DFT results

SCAN gives Hg2TeS (R-3m) an average DOS within approximately ±0.2 eV of the Fermi level of 0.545 states/eV per atom and an average v_F of 5.573 10⁵ m/s. DFT-PBEsol predicts that Ge2SiC (P-4m2) (biaxially strained by +1% in the (001) plane) has a cell length a of 3.600 Å, a c of 5.126 Å, a mass density of 4.633 g/cm^3, a mean nearest-neighbour (NN) spacing of 2.156 Å, a shortest Si–neighbor distance in the first coordination shell of 2.335 Å and a longest Si–neighbour distance in the first coordination sphere of 2.335 Å. Measurements on unstrained SiC (2H, P63mc) find a band gap of 3.2 eV. GFN1-xTB (tight binding) predicts that wurtzite SiC (biaxially strained by -2% in the (0001) plane) has a calculated bandgap of 2.4 eV. DFT-PBEsol predicts that BaSrHf2O6 (P4/mmm) (-2% uniaxial strain along [001]) has a conduction-band effective mass of 0.47 mₑ. r2SCAN+rVV10 predicts that MoWTa2Se8 (Pmm2) has an average volume per atom of 22 Å3/atom. PET-OMAD-S (machine-learned potential) predicts that Al6GaInN8 (Pm) has an enthalpy of formation of -1.2 eV per atom. DFT-PBEsol predicts that a free-standing 2D crystal of ZrHfTe2Se2 has a work function of 4.9 eV. DFT-PBEsol predicts that TiGeO4 (Cmmm) has an average volume per atom of 10 Å3/atom.